Computed values

glassy InGaZnO4, O atom (bonded to 3 In and 1 Zn; 2.75 Å from the defect) at an O vacancy (charge +2; the missing O was bonded to 3 In and 1 Zn; nearest metals Zn at 1.7 Å, In at 2.2 Å, In at 2.3 Å, Ga at 3.1 Å and Ga at 3.3 Å) by HSE06 on r²SCAN geometries (remark: such values missed their lab check; a learned potential made the glass; includes a lasting rearrangement of the glass) -> ¹⁷O NMR quadrupolar coupling parameter C_Q 3.44 MHz